Simulation summary

[unimolecular rate theory on ωB97M-V//PBE0-D3(BJ)] gaseous CH2CHCCH, 10 Pa in 100 Pa N2 (remark: this method missed its lab check on main-group rates; faster routes may be missing): upper-limit log10 k_tot (k_tot in s⁻¹), single-step unimolecular dissociation, all channels, 100 °C = -41.4, upper-limit log10 k_tot (k_tot in s⁻¹), single-step unimolecular dissociation, all channels, 200 °C = -29.0, upper-limit log10 k_tot (k_tot in s⁻¹), single-step unimolecular dissociation, all channels, 300 °C = -21.0, upper-limit log10 k_tot (k_tot in s⁻¹), single-step unimolecular dissociation, all channels, 400 °C = -15.3
[unimolecular rate theory on ωB97M-V//PBE0-D3(BJ)] gaseous Hf(N(CH3)2)3Cp, 10 Pa in 100 Pa N2 (remark: this method missed its lab check on main-group rates): upper-limit log10 k_tot (k_tot in s⁻¹), single-step unimolecular dissociation, all channels, 100 °C = -11.7, upper-limit log10 k_tot (k_tot in s⁻¹), single-step unimolecular dissociation, all channels, 200 °C = -5.3, upper-limit log10 k_tot (k_tot in s⁻¹), single-step unimolecular dissociation, all channels, 300 °C = -1.1, upper-limit log10 k_tot (k_tot in s⁻¹), single-step unimolecular dissociation, all channels, 400 °C = 1.3, lower bound on decomposition temperature T_dec, defined by a total one-step unimolecular rate of 0.01 s⁻¹ = 275 °C
[unimolecular rate theory on PBE0-D3(BJ)] gaseous WF6, 10 Pa in 100 Pa N2 (remark: the same calculation in ωB97M-V missed its lab check on main-group rates): upper-limit log10 k_tot (k_tot in s⁻¹), single-step unimolecular dissociation, all channels, 100 °C = -48.1, upper-limit log10 k_tot (k_tot in s⁻¹), single-step unimolecular dissociation, all channels, 200 °C = -33.9, upper-limit log10 k_tot (k_tot in s⁻¹), single-step unimolecular dissociation, all channels, 300 °C = -24.7, upper-limit log10 k_tot (k_tot in s⁻¹), single-step unimolecular dissociation, all channels, 400 °C = -18.2
[unimolecular rate theory on CCSD(T)//PBE0-D3(BJ)] gaseous HN(CH3)2, 10 Pa in 100 Pa N2 (remark: the same calculation in ωB97M-V missed its lab check on main-group rates): upper-limit log10 k_tot (k_tot in s⁻¹), single-step unimolecular dissociation, all channels, 100 °C = -28.2, upper-limit log10 k_tot (k_tot in s⁻¹), single-step unimolecular dissociation, all channels, 200 °C = -18.4, upper-limit log10 k_tot (k_tot in s⁻¹), single-step unimolecular dissociation, all channels, 300 °C = -12.1, upper-limit log10 k_tot (k_tot in s⁻¹), single-step unimolecular dissociation, all channels, 400 °C = -7.8, lower bound on decomposition temperature T_dec, defined by a total one-step unimolecular rate of 0.01 s⁻¹ = 625 °C